Computed values

Ti2PBr in P-6m2 was studied in SevenNet-l3i5 (machine-learned potential), where its incompressibility equals 74 GPa.